## O out-diffusion at the Ru(10-11) surface, the most weakly bound atom of an adsorbed layer of 4.5 O atoms/nm² (3 per cell), with the others left on the surface, from its most stable site up to 2.15 Å deep to that on the surface
BEEF-vdW + harmonic transition-state theory on rescaled rev-vdW-DF2 geometries and vibrations results
remark: not checked against measurements
log10 of the rate constant in s⁻¹ (200 °C): 10.1
log10 of the rate constant in s⁻¹ (300 °C): 10.7
log10 of the rate constant in s⁻¹ (400 °C): 11.0

## VN in P-6m2, Pd on N's site
r2SCAN results
remark: not checked against measurements
solution energy (against bulk Pd and N2): 9.91 eV

## Ga3AlP4 in P-43m, Ru on Ga's site, an ordered alloy
r²SCAN with HSE06 band edges results
remark: such peaks were too low in GaN
emission peak if radiative (electron capture at charge +1): 1.14 eV

## amorphous oxide of In and Ga in the atomic ratio 1:1, Ga atom (bonded to 5 O at 1.86 to 2.12 Å), defect-free, quenched sample 5
r²SCAN with semicore states results
remark: such values missed their lab check; a learned potential made the glass
quadrupole coupling C_Q of ⁷¹Ga: -18.5 MHz

## an antiparallel bilayer of CdCl2 on HfSe2 in AbC BaC stacking, sites lettered from the bottom, anions in capitals, strained to a common lattice
LDA results
remark: not checked against measurements
energy relative to AbC AcB stacking: 11.72 meV per unit cell
interlayer spacing between the facing atomic planes: 2.995 Å
electrostatic potential step (vacuum above minus below): 37.4 mV
interlayer shear mode of rigid layers: 12.0 cm-1
interlayer breathing mode of rigid layers: 29.6 cm-1

## rutile TiO2 with 1 Ti replaced by La and 1 by Sb in a supercell of 16 formula units, lowest arrangement found, stress-free, space group P1
r²SCAN+rVV10 results
remark: not checked against measurements; the rutile cell is partly reconstructed; the rutile cell can't hold a distortion that may lower it
largest displacement of O from its ideal site: 0.51 Å

## gas-phase ligand exchange via proton transfer TaI5 + (CH3)2NNH2 → Ta(CH3N(CH3)NH)I4 + HI
PW6B95-D3(BJ)//ωB97X-D3(BJ) results
remark: the same calculation in ωB97M-V missed its lab check on transition metals' reaction enthalpies
reaction enthalpy at 298 K: -35.0 kJ/mol

## amorphous In-Zn oxide (In:Zn = 5:1), O atom (bonded to 4 In at 2.11 to 2.31 Å), defect-free, quenched sample 5
r²SCAN with semicore states results
remark: such values missed their lab check; a learned potential made the glass
quadrupole coupling C_Q of ¹⁷O: 2.63 MHz